Ba+Mo co-substituted ZrO2 with the tetragonal P42/nmc structure (cation-site fractions: 3.12% Ba, 3.12% Mo) (stress-free, one quasi-random Zr30BaMoO64 cell) was studied in r2SCAN+rVV10 (remark: not checked against measurements), where its Hill bulk modulus equals 179 GPa and its Hill shear modulus equals 59 GPa. Within LDA, HfO2 in the polar orthorhombic Pca2_1 structure with S substituted on 6.25% of the anion sites (stress-free, Hf32O60S4 cell) (remark: not checked against measurements) is found to have a Hill bulk modulus of 220 GPa and a Hill shear modulus of 93 GPa. polar orthorhombic (Pca21) HfO2 with La on 9.38% of the cation sites and V on 9.38% of the cation sites (stress-free, one quasi-random Hf26La3V3O64 cell) was studied in r2SCAN+rVV10 (remark: not checked against measurements; the polar phase is strongly distorted), where its Hill bulk modulus equals 118 GPa and its Hill shear modulus equals 64 GPa. Within r2SCAN+rVV10, t-phase Hf0.5Zr0.5O2 (P42/nmc) with 6.25% K (cation-site basis) and 4.69% compensating O vacancies (O-site basis) (stress-free, one quasi-random Hf15Zr15K2O61 cell) (remark: not checked against measurements; the tetragonal cell is distorted, and is tetragonal only on average) is found to have a Hill bulk modulus of 198 GPa and a Hill shear modulus of 73 GPa. Sr-doped polar orthorhombic (Pca2_1) Hf0.5Zr0.5O2 with Sr on 3.12% of cation sites, compensating vacancies on 1.56% and uncompensated vacancies on 1.56% of the O sites (stress-free, one quasi-random Zr16Hf15SrO62 cell) was studied in HSE06 (remark: not checked against measurements), where its Hill bulk modulus equals 201 GPa and its Hill shear modulus equals 100 GPa. Hf0.5Zr0.5O2:Zn,W (3.12 and 3.12 cat%, respectively) in the monoclinic P21/c phase (stress-free, one quasi-random Hf15Zr15ZnWO64 cell) was studied in r2SCAN+rVV10 (remark: not checked against measurements), where its Hill bulk modulus equals 172 GPa and its Hill shear modulus equals 94 GPa. polar orthorhombic (Pca21) HfO2 with Ho on 18.8% of the cation sites and compensating vacancies on 4.69% of the O sites (stress-free, one quasi-random Hf26Ho6O61 cell) was studied in PBEsol (remark: not checked against measurements; the polar phase is strongly distorted), where its Hill bulk modulus equals 203 GPa and its Hill shear modulus equals 86 GPa. Pca2₁ HfO2 with Sr on 6.25% and Mo on 6.25% of the cation sites (stress-free, one quasi-random Hf28Sr2Mo2O64 cell) was studied in PBEsol (remark: not checked against measurements; uncertain, as one strain is very soft), where its Hill bulk modulus equals 188 GPa and its Hill shear modulus equals 96 GPa. Within HSE06, Pca2₁ Hf0.5Zr0.5O2 with Y on 3.12% and P on 3.12% of the cation sites (stress-free, one quasi-random Hf15Zr15YPO64 cell) (remark: not checked against measurements) is found to have a Hill bulk modulus of 195 GPa and a Hill shear modulus of 99 GPa. Within PBEsol, Pca2₁ ZrO2 with Ba on 3.12% and W on 3.12% of the cation sites (stress-free, one quasi-random Zr30BaWO64 cell) (remark: not checked against measurements; uncertain, as one strain is very soft) is found to have a Hill bulk modulus of 184 GPa and a Hill shear modulus of 93 GPa. polar orthorhombic (Pca21) Hf0.5Zr0.5O2 with Pr on 12.5% of the cation sites and compensating vacancies on 3.12% of the O sites (stress-free, one quasi-random Hf14Zr14Pr4O62 cell) was studied in HSE06 (remark: not checked against measurements), where its Hill bulk modulus equals 187 GPa and its Hill shear modulus equals 86 GPa. Within r2SCAN+rVV10, monoclinic (P21/c) HfO2 with Sr on 3.12% of the cation sites, compensating vacancies on 1.56% of the O sites and uncompensated vacancies on 1.56% of the O sites (stress-free, one quasi-random Hf31SrO62 cell) (remark: not checked against measurements) is found to have a Hill bulk modulus of 178 GPa and a Hill shear modulus of 98 GPa. Pca2₁ HfO2 with Sr on 3.12% and Nb on 6.25% of the cation sites (stress-free, one quasi-random Hf29Nb2SrO64 cell) was studied in r2SCAN+rVV10 (remark: not checked against measurements), where its Hill bulk modulus equals 218 GPa and its Hill shear modulus equals 115 GPa. Within LDA, Pca2₁ Hf0.5Zr0.5O2 with La on 3.12% and P on 3.12% of the cation sites (stress-free, one quasi-random Hf15Zr15LaPO64 cell) (remark: not checked against measurements) is found to have a Hill bulk modulus of 213 GPa and a Hill shear modulus of 100 GPa. Pca2₁ HfO2 with Sc on 3.12% and V on 3.12% of the cation sites (stress-free, one quasi-random Hf30ScVO64 cell) was studied in r2SCAN (remark: not checked against measurements), where its Hill bulk modulus equals 196 GPa and its Hill shear modulus equals 107 GPa. Within PBEsol, Pca2₁ ZrO2 with Ca on 6.25% and Mo on 6.25% of the cation sites (stress-free, one quasi-random Zr28Ca2Mo2O64 cell) (remark: not checked against measurements; uncertain, as one strain is very soft) is found to have a Hill bulk modulus of 181 GPa and a Hill shear modulus of 92 GPa. polar orthorhombic (Pca21) Hf0.5Zr0.5O2 with Tm on 6.25% of the cation sites and compensating vacancies on 1.56% of the O sites (stress-free, one quasi-random Hf15Zr15Tm2O63 cell) was studied in HSE06 (remark: not checked against measurements), where its Hill bulk modulus equals 210 GPa and its Hill shear modulus equals 105 GPa. Within r2SCAN, Pca2₁ HfO2 with La on 6.25% and P on 6.25% of the cation sites (stress-free, one quasi-random Hf28La2P2O64 cell) (remark: not checked against measurements) is found to have a Hill bulk modulus of 152 GPa and a Hill shear modulus of 65 GPa. Within PBEsol, polar orthorhombic (Pca21) ZrO2 with Eu on 12.5% of the cation sites and compensating vacancies on 3.12% of the O sites (stress-free, one quasi-random Zr28Eu4O62 cell) (remark: not checked against measurements; a more distorted form of the stress-free polar phase is lower) is found to have a Hill bulk modulus of 200 GPa and a Hill shear modulus of 84 GPa. Within r2SCAN, Pca2₁ HfO2 with Sr on 6.25% and W on 6.25% of the cation sites (stress-free, one quasi-random Hf28Sr2W2O64 cell) (remark: not checked against measurements) is found to have a Hill bulk modulus of 187 GPa and a Hill shear modulus of 101 GPa. Within r2SCAN+rVV10, Pca2₁ HfO2 with Sc on 9.38% and V on 9.38% of the cation sites (stress-free, one quasi-random Hf26Sc3V3O64 cell) (remark: not checked against measurements; uncertain, as one strain is very soft) is found to have a Hill bulk modulus of 143 GPa and a Hill shear modulus of 73 GPa. ZrO2:Y,W (6.25 and 3.12 cat%, respectively) in the monoclinic P21/c phase (stress-free, one quasi-random Zr29Y2WO64 cell) was studied in r2SCAN+rVV10 (remark: not checked against measurements), where its Hill bulk modulus equals 159 GPa and its Hill shear modulus equals 90 GPa. Within r2SCAN, polar orthorhombic (Pca21) ZrO2 with Ho on 6.25% of the cation sites and compensating vacancies on 1.56% of the O sites (stress-free, one quasi-random Zr30Ho2O63 cell) (remark: not checked against measurements) is found to have a Hill bulk modulus of 201 GPa and a Hill shear modulus of 97 GPa. Within r2SCAN, Al,H-codoped polar orthorhombic Hf0.5Zr0.5O2 (Pca2₁) with Al on 3.12% of cation sites and H on 1.56% of anion sites (stress-free, one quasi-random Zr16Hf15AlO63H cell) (remark: not checked against measurements) is found to have a Hill bulk modulus of 207 GPa and a Hill shear modulus of 108 GPa.